Calculated properties

linear response in PBEsol run on ThOs2 (space group Fd-3m) finished: λ_e-ph = 0.79
linear response in PBEsol run on Li7B2 (space group #164) finished: λ_e-ph = 0.40
linear response in r2SCAN run on RhBe6 (space group P-6m2) finished: λ_e-ph = 0.35
linear response in PBEsol run on SrLaCu2Sb2 (space group #164) finished: λ_e-ph = 0.29
linear response in PBEsol run on Li2IrAl (space group #216) finished: λ_e-ph = 0.25
linear response in PBEsol run on MgSn3SbTe3 (space group #221) finished: λ_e-ph = 0.39
linear response in PBEsol run on ScMg2Zr2 (space group #139) finished: λ_e-ph = 0.48
linear response in PBEsol run on Ti5ON4 (space group #166) finished: λ_e-ph = 1.10
linear response in PBEsol run on La4PtZn (space group #31) finished: λ_e-ph = 1.13
linear response in PBEsol run on LiGa2Ge2 (space group #156) finished: λ_e-ph = 0.51
linear response in PBEsol run on La3NiPd4 (space group P-6) finished: λ_e-ph = 0.30
linear response in PBEsol run on Mg4Hg3Pb (space group #229) finished: λ_e-ph = 0.64
linear response in PBEsol run on LiZnAl2 (space group #123) finished: λ_e-ph = 0.39
linear response in r2SCAN run on LiAu2Sn (space group Pmmn) finished: λ_e-ph = 0.52
linear response in PBEsol run on Sc2TcZn (space group #225) finished: λ_e-ph = 0.47
linear response in PBEsol run on δ-tungsten carbide finished: λ_e-ph = 0.15
linear response in PBEsol run on MoAlSi (space group #43) finished: λ_e-ph = 0.33
linear response in PBEsol run on B2 ScZn (space group Pm-3m) finished: λ_e-ph = 0.33
linear response in PBEsol run on Sc2TlC (space group #160) finished: λ_e-ph = 0.44
linear response in PBEsol run on ZrGeSb (space group #129) finished: λ_e-ph = 0.31
linear response in PBEsol run on NbC (niobium carbide) (space group #166) finished: λ_e-ph = 1.02 [measured: NbC (Fm-3m): electron–phonon coupling constant = 0.61]
linear response in PBEsol run on CuAu5 (space group #189) finished: λ_e-ph = 0.22
linear response in PBEsol run on ZrNbC2 (space group #194) finished: λ_e-ph = 1.16
linear response in PBEsol run on Ba2Tl3Ga (space group #8) finished: λ_e-ph = 0.27